orthorhombic Li2LaOs2O7 (Cmc21); r²SCAN; ρ: 7.86 g/cm³; formation energy ΔEcp relative to the most competing phases: 94 meV/atom; E_coh per atom: 5.52 eV/atom
rhombohedral NiInO3 (R3); r²SCAN; ρ: 6.99 g/cm³; E_coh per atom: 4.51 eV/atom
2H-molybdenum ditelluride (P63/mmc); r²SCAN; ρ: 7.20 g/cm³; formation energy ΔEcp relative to the most competing phases: -68 meV/atom; E_coh per atom: 3.69 eV/atom; vs expt.: density = 7.7 g/cm³ (hexagonal, 298 K), cohesive energy = 4.05 eV per atom (heats of formation)
TaMo5HTe6Se2 (P31); r²SCAN; ρ: 7.24 g/cm³; formation energy ΔEcp relative to the most competing phases: 60 meV/atom; E_coh per atom: 4.19 eV/atom; total density of states (TDOS) at EF: 0.55 per eV per atom
wadeite-type potassium tetrasilicate; r2SCAN+rVV10; ρ: 3.11 g/cm³; formation energy ΔEcp relative to the most competing phases: -19 meV/atom; E_coh per atom: 6.01 eV/atom; vs expt.: K2Si4O9 (phase not stated): density = 2.335 g/cm³
Zr11N16 (P-4); r²SCAN; ρ: 6.56 g/cm³; formation energy ΔEcp relative to the most competing phases: 150 meV/atom; E_coh per atom: 6.72 eV/atom
tetragonal Sn16HTe16 (I4mm), spin-unpolarized; r2SCAN+rVV10; ρ: 6.37 g/cm³; E_coh per atom: 3.20 eV/atom; total density of states (TDOS) at EF: 0.049 per eV per atom
orthorhombic BaMg2Pt (Cmcm); r2SCAN+rVV10; ρ: 6.00 g/cm³; formation energy ΔEcp relative to the most competing phases: -19 meV/atom; E_coh per atom: 3.59 eV/atom; total density of states (TDOS) at EF: 0.55 per eV per atom
BiAsTe3 (P21/m); r2SCAN+rVV10; ρ: 6.72 g/cm³; formation energy ΔEcp relative to the most competing phases: 56 meV/atom; E_coh per atom: 2.69 eV/atom
rhombohedral MgHfB3 (R-3m); r²SCAN; ρ: 7.08 g/cm³; formation energy ΔEcp relative to the most competing phases: 20 meV/atom; E_coh per atom: 6.01 eV/atom; total density of states (TDOS) at EF: 0.12 per eV per atom
Y3CTe (Pm-3m); r2SCAN+rVV10; ρ: 5.87 g/cm³; formation energy ΔEcp relative to the most competing phases: 252 meV/atom; E_coh per atom: 5.33 eV/atom; total density of states (TDOS) at EF: 0.63 per eV per atom
TcGa31Sn8Sb16Te7I (Cm); r2SCAN+rVV10; ρ: 5.53 g/cm³; formation energy ΔEcp relative to the most competing phases: 92 meV/atom; E_coh per atom: 3.13 eV/atom
Tb3AlBr3 (Pm-3m); r2SCAN+rVV10; ρ: 6.31 g/cm³; formation energy ΔEcp relative to the most competing phases: 32 meV/atom; total density of states (TDOS) at EF: 0.17 per eV per atom
monoclinic SrCa3Lu8O16 (Pm); r²SCAN; ρ: 8.29 g/cm³; formation energy ΔEcp relative to the most competing phases: 26 meV/atom; E_coh per atom: 6.79 eV/atom
tetragonal La2HfN2S2 (I41/acd); r²SCAN; ρ: 6.76 g/cm³; formation energy ΔEcp relative to the most competing phases: -13 meV/atom; E_coh per atom: 6.45 eV/atom
2H-strontium nickelate; r2SCAN+rVV10; ρ: 5.52 g/cm³; formation energy ΔEcp relative to the most competing phases: 15 meV/atom; E_coh per atom: 5.05 eV/atom
orthorhombic MgZnBe2Te4 (C2221); r2SCAN+rVV10; ρ: 4.67 g/cm³; formation energy ΔEcp relative to the most competing phases: 90 meV/atom; E_coh per atom: 3.19 eV/atom
monoclinic Mo2Te3 (P21/m); rev-vdW-DF2; ρ: 7.39 g/cm³; formation energy ΔEcp relative to the most competing phases: 95 meV/atom; total density of states (TDOS) at EF: 0.18 per eV per atom
rock-salt MgSe (Fm-3m); r2SCAN+rVV10; ρ: 4.24 g/cm³; E_coh per atom: 3.73 eV/atom; vs expt.: density = 4.21 g/cm³ (rock salt); MgSe (phase not stated): cohesive energy = 662 kJ/mol (heats of formation)
trigonal Ca20PbHgSn6As6Se18 (P31m); r2SCAN+rVV10; ρ: 4.54 g/cm³; formation energy ΔEcp relative to the most competing phases: 30 meV/atom; E_coh per atom: 4.33 eV/atom
hexagonal Hf3CuBe5 (P-62m); r²SCAN; ρ: 8.85 g/cm³; formation energy ΔEcp relative to the most competing phases: 43 meV/atom; E_coh per atom: 4.84 eV/atom; total density of states (TDOS) at EF: 0.51 per eV per atom
rhombohedral Li3CuAl2O4F2 (R-3m); r²SCAN; ρ: 3.87 g/cm³; formation energy ΔEcp relative to the most competing phases: 1 meV/atom; E_coh per atom: 5.21 eV/atom
monoclinic Sr2B2N3I (P21); r2SCAN+rVV10; ρ: 3.62 g/cm³; formation energy ΔEcp relative to the most competing phases: 114 meV/atom; E_coh per atom: 5.42 eV/atom
hexagonal RbZnP (P63/mmc); r²SCAN; ρ: 3.85 g/cm³; formation energy ΔEcp relative to the most competing phases: -91 meV/atom; E_coh per atom: 2.42 eV/atom
tetragonal Sn3O4F4 (P-4m2); r2SCAN+rVV10; ρ: 5.85 g/cm³; formation energy ΔEcp relative to the most competing phases: 43 meV/atom; E_coh per atom: 4.54 eV/atom
cubic NaSr7Al4Nb4O24 (P-43m); r²SCAN; ρ: 5.30 g/cm³; formation energy ΔEcp relative to the most competing phases: 23 meV/atom; E_coh per atom: 6.22 eV/atom; total density of states (TDOS) at EF: 0.31 per eV per atom
TaReC (P4/nmm); r²SCAN; ρ: 16.98 g/cm³; E_coh per atom: 8.13 eV/atom; total density of states (TDOS) at EF: 0.322 per eV per atom
Cr3C6Sb2Te2 (P-3m1); r²SCAN; ρ: 4.97 g/cm³; formation energy ΔEcp relative to the most competing phases: 31 meV/atom; E_coh per atom: 5.19 eV/atom; total density of states (TDOS) at EF: 0.15 per eV per atom
orthorhombic BaPtSi (Cmce); r²SCAN; ρ: 7.46 g/cm³; formation energy ΔEcp relative to the most competing phases: 68 meV/atom; E_coh per atom: 5.14 eV/atom; total density of states (TDOS) at EF: 0.71 per eV per atom
tetragonal Y3NiSb3 (I-4m2); r²SCAN; ρ: 6.22 g/cm³; formation energy ΔEcp relative to the most competing phases: 22 meV/atom; E_coh per atom: 4.72 eV/atom; total density of states (TDOS) at EF: 0.15 per eV per atom
Zr36CoAl17C18 (Amm2); r²SCAN; ρ: 5.34 g/cm³; formation energy ΔEcp relative to the most competing phases: 69 meV/atom; E_coh per atom: 6.38 eV/atom; total density of states (TDOS) at EF: 0.33 per eV per atom
MgZn3TeS3 (Cm); r2SCAN+rVV10; ρ: 4.16 g/cm³; formation energy ΔEcp relative to the most competing phases: 73 meV/atom; E_coh per atom: 3.30 eV/atom